{"formula": "NaBaZr2F11", "sg": "I4_1/a", "xc": "r²SCAN shifted to the HSE06 gap", "onset of direct absorption at 1 per μm [eV]": 8.28, "calculated onset above band gap [eV]": 0.03, "onset of direct absorption at 10 per μm [eV]": 8.54, "direct absorption at 589 nm [per μm]": 0.00, "efficiency of an ideal solar cell 0.5 μm thick by direct absorption [%]": 0.0}
{"formula": "GdPuCl6", "sg": "C2", "xc": "r²SCAN+rVV10 shifted to the HSE06 gap", "onset of direct absorption at 1 per μm [eV]": 4.49, "calculated onset above band gap [eV]": 0.90, "onset of direct absorption at 10 per μm [eV]": 6.20, "direct absorption at 589 nm [per μm]": 0.00, "efficiency of an ideal solar cell 0.5 μm thick by direct absorption [%]": 0.1}
{"formula": "Cs2AmO2F4", "sg": "C2/m", "xc": "r²SCAN shifted to the HSE06 gap", "onset of direct absorption at 1 per μm [eV]": 5.08, "calculated onset above band gap [eV]": 1.38, "onset of direct absorption at 10 per μm [eV]": 5.39, "direct absorption at 589 nm [per μm]": 0.00, "efficiency of an ideal solar cell 0.5 μm thick by direct absorption [%]": 0.0}
{"formula": "Cs4TlBr5", "sg": "I4", "xc": "r²SCAN+rVV10 shifted to the HSE06 gap", "onset of direct absorption at 1 per μm [eV]": 4.77, "calculated onset above band gap [eV]": 0.02, "onset of direct absorption at 10 per μm [eV]": 4.77, "direct absorption at 589 nm [per μm]": 0.00, "efficiency of an ideal solar cell 0.5 μm thick by direct absorption [%]": 0.0}
{"formula": "C4H10N3O5P", "sg": "P-1", "xc": "r²SCAN+rVV10 shifted to the HSE06 gap", "onset of direct absorption at 1 per μm [eV]": 4.25, "calculated onset above band gap [eV]": 0.07, "onset of direct absorption at 10 per μm [eV]": 4.28, "direct absorption at 589 nm [per μm]": 0.00, "efficiency of an ideal solar cell 0.5 μm thick by direct absorption [%]": 0.0}
{"formula": "C24H22CoN8O4S2", "sg": "P-1", "xc": "r²SCAN+rVV10 shifted to the HSE06 gap", "onset of direct absorption at 1 per μm [eV]": 3.11, "calculated onset above band gap [eV]": 0.08, "onset of direct absorption at 10 per μm [eV]": 5.04, "direct absorption at 589 nm [per μm]": 0.00, "efficiency of an ideal solar cell 0.5 μm thick by direct absorption [%]": 2.5}
{"formula": "chromic bromide", "sg": "R-3", "xc": "r²SCAN+U+rVV10 shifted to the HSE06 gap", "onset of direct absorption at 1 per μm [eV]": 3.11, "calculated onset above band gap [eV]": 0.14, "onset of direct absorption at 10 per μm [eV]": 3.26, "direct absorption at 589 nm [per μm]": 0.00, "efficiency of an ideal solar cell 0.5 μm thick by direct absorption [%]": 3.2}
{"formula": "ordered Rb0.8K0.2Br", "sg": "Immm", "xc": "r²SCAN+rVV10 shifted to the HSE06 gap", "onset of direct absorption at 1 per μm [eV]": 5.56, "calculated onset above band gap [eV]": 0.02, "onset of direct absorption at 10 per μm [eV]": 6.33, "direct absorption at 589 nm [per μm]": 0.00, "efficiency of an ideal solar cell 0.5 μm thick by direct absorption [%]": 0.0}
{"formula": "K2GeSi3O9", "sg": "P63/m", "xc": "r²SCAN shifted to the HSE06 gap", "onset of direct absorption at 1 per μm [eV]": 7.48, "calculated onset above band gap [eV]": 1.19, "onset of direct absorption at 10 per μm [eV]": 8.05, "direct absorption at 589 nm [per μm]": 0.00, "efficiency of an ideal solar cell 0.5 μm thick by direct absorption [%]": 0.0}
{"formula": "KAgMgBr4", "sg": "P2_1/m", "xc": "r²SCAN+rVV10 shifted to the HSE06 gap", "onset of direct absorption at 1 per μm [eV]": 4.46, "calculated onset above band gap [eV]": 0.25, "onset of direct absorption at 10 per μm [eV]": 5.35, "direct absorption at 589 nm [per μm]": 0.00, "efficiency of an ideal solar cell 0.5 μm thick by direct absorption [%]": 0.0}
{"formula": "C2A", "sg": "Ima2", "xc": "r²SCAN shifted to the HSE06 gap", "onset of direct absorption at 1 per μm [eV]": 6.03, "calculated onset above band gap [eV]": 0.73, "onset of direct absorption at 10 per μm [eV]": 7.09, "direct absorption at 589 nm [per μm]": 0.00, "efficiency of an ideal solar cell 0.5 μm thick by direct absorption [%]": 0.0}
{"formula": "C6H8Br2HgN2", "sg": "P-1", "xc": "r²SCAN+rVV10 shifted to the HSE06 gap", "onset of direct absorption at 1 per μm [eV]": 3.97, "calculated onset above band gap [eV]": 0.15, "onset of direct absorption at 10 per μm [eV]": 4.29, "direct absorption at 589 nm [per μm]": 0.00, "efficiency of an ideal solar cell 0.5 μm thick by direct absorption [%]": 0.0}
{"formula": "MgFeV(P2O7)2", "sg": "P1", "xc": "r²SCAN+U shifted to the HSE06 gap", "onset of direct absorption at 1 per μm [eV]": 2.92, "calculated onset above band gap [eV]": 0.00, "onset of direct absorption at 10 per μm [eV]": 4.57, "direct absorption at 589 nm [per μm]": 0.00, "efficiency of an ideal solar cell 0.5 μm thick by direct absorption [%]": 1.7}
{"formula": "Li2HfI6", "sg": "R-3", "xc": "r²SCAN+rVV10 shifted to the HSE06 gap", "onset of direct absorption at 1 per μm [eV]": 3.12, "calculated onset above band gap [eV]": 0.11, "onset of direct absorption at 10 per μm [eV]": 3.31, "direct absorption at 589 nm [per μm]": 0.00, "efficiency of an ideal solar cell 0.5 μm thick by direct absorption [%]": 3.2}
{"formula": "dilithium oxalate", "sg": "P2_1/c", "xc": "r²SCAN shifted to the HSE06 gap", "onset of direct absorption at 1 per μm [eV]": 5.61, "calculated onset above band gap [eV]": 0.27, "onset of direct absorption at 10 per μm [eV]": 6.06, "direct absorption at 589 nm [per μm]": 0.00, "efficiency of an ideal solar cell 0.5 μm thick by direct absorption [%]": 0.0}
{"formula": "Fr4AtBr3", "sg": "Cmmm", "xc": "r²SCAN+rVV10 shifted to the HSE06 gap", "onset of direct absorption at 1 per μm [eV]": 4.34, "calculated onset above band gap [eV]": 0.17, "onset of direct absorption at 10 per μm [eV]": 5.31, "direct absorption at 589 nm [per μm]": 0.00, "efficiency of an ideal solar cell 0.5 μm thick by direct absorption [%]": 0.0}